{"formula": "elementary step HCOOH* → COOH* + H* on CH2CHCH2-covered Ru(0001) with 2.9 preadsorbed CH2CHCH2 per nm²", "case": "1.02 nm² surface supercell", "xc": "harmonic transition-state theory on optB88-vdW//rev-vdW-DF2", "remark": "the same calculation in rev-vdW-DF2 missed its lab check on clean surfaces' barriers", "log10 of the forward rate constant in s⁻¹ (200 °C)": 7.0, "log10 of the forward rate constant in s⁻¹ (300 °C)": 7.9, "log10 of the forward rate constant in s⁻¹ (400 °C)": 8.6, "log10 of the backward rate constant in s⁻¹ (300 °C, per site at unit coverages)": 3.2}
{"formula": "amorphous Ga-Zn oxide (Ga:Zn = 2:1)", "case": "O vacancy (charge +1; the missing O was bonded to 2 Ga and 2 Zn; nearest metals Zn at 1.8 Å, Zn at 1.8 Å, Ga at 2.1 Å, Ga at 2.4 Å and Ga at 3.5 Å)", "xc": "HSE06 on r2SCAN geometries", "remark": "not checked against measurements; a learned potential made the glass; this form is never the stable one in HSE06", "standard deviation of the whole ESR pattern from In, Ga and H hyperfine splittings [mT]": 3.7, "standard deviation of the whole ESR pattern from In, Ga and H hyperfine splittings (without the nucleus that adds most) [mT]": 3.0, "participation ratio of the spin (as a share of a cell of about 170 atoms)": 0.044}
{"formula": "scandium- and hydrogen-doped tetragonal Hf0.5Zr0.5O2 (space group P42/nmc) with Sc on 3.12% of the cation sites and H on 1.56% of the anion sites", "case": "no applied stress, one SQS realization with cell contents Zr16Hf15ScO63H", "xc": "r2SCAN+rVV10", "remark": "this method missed its lab check", "energy relative to the polar Pca21 phase [meV per formula unit]": 51.1}
{"formula": "bare W(110)", "case": "band of the C-C stretch of C bonded to three C and Ru (mixed with the antisymmetric deformation of CH3 bonded to C; one mode per cell) at the reacting site after the step Ru(dmbd)(CO)3 → Ru(dmbd)(CO)2* + CO* (dmbd = 2,3-dimethylbutadiene), 1.1 nm² cell", "xc": "r2SCAN+rVV10", "remark": "not checked against measurements; the product may have lower forms", "infrared intensity (per cell, field normal to the surface) [km/mol]": 5.5}
{"formula": "fully oxygen-covered TiN(111), with the O adatoms extending the N sublattice and a third of them carrying H", "case": "C atom (in C6H19N2Si, which has no bond to the surface; bonded to 3 H and N; C-N 1.49 Å; one of 3 alike) of reacted SiMe2(NMe2)2 (turned into C6H19N2Si (with H from the slab, with no bond to the surface)), 1.08 nm⁻² coverage", "xc": "PBEsol ΔSCF on r2SCAN+rVV10 geometries", "remark": "not checked against measurements; an idealized termination; other products may be lower; the hole is probably overscreened in this small cell; a charge-transfer final state, so the main line may lie higher", "core-level C 1s binding-energy shift (relative to C bonded to 3 H and N in gaseous SiMe2(NMe2)2, after adding the adsorbate-free surface's work function) [eV]": -0.08}
{"formula": "bixbyite In2O3", "case": "O–Hf defect pair (O_{i}–Hf_{In}), q = 0, S = 1/2, 6-fold coordinated In site with a mean O–In distance of 2.19 Å, approximate C1 symmetry", "xc": "PBEsol on HSE06 geometries", "remark": "this charge is never the stable one", "net spin on all the Hf atoms [electrons]": -0.01, "net spin on all the In atoms [electrons]": 0.00, "net spin on all the O atoms [electrons]": 1.01}
{"formula": "H3O⁺-assisted hydrolysis of Zr(OH)F2–OZr(OH)3 (a cluster mimicking ZrO2) at the Zr–O bond in water", "case": "hydrolysis in 1 M etchant with 3 extra explicit solvent waters", "xc": "LC-ωPBE-D3(BJ)/SMD//B3LYP-D4", "remark": "this method missed its lab check; the change with temperature is unreliable; the metal has fewer neighbors than in many solids, so may react far more easily than its film; the metal may hold too few waters; ωB97M-V's barriers on metals are below measured ones; forms with a further bridge, which can be much lower, were left out", "log10 of the Eyring rate per bond in s⁻¹ (80 °C, 1 mol/L of etchant)": 4.8, "log10 of the Eyring rate per bond in s⁻¹ (160 °C, 1 mol/L of etchant)": 6.2}
{"formula": "BAs", "sg": "#216", "case": "compressive loading in the [100] direction, uniaxial stress state", "xc": "r2SCAN", "distance between the B-As neighbours that the load stretches most (at 0% compressive strain) [Å]": 2.072, "distance between the B-As neighbours that the load stretches most (at 0.8% compressive strain) [Å]": 2.069, "distance between the B-As neighbours that the load stretches most (at 2% compressive strain) [Å]": 2.064, "distance between the B-As neighbours that the load stretches most (at 4% compressive strain) [Å]": 2.057, "distance between the B-As neighbours that the load stretches most (at 6% compressive strain) [Å]": 2.051, "distance between the B-As neighbours that the load stretches most (at 8% compressive strain) [Å]": 2.047}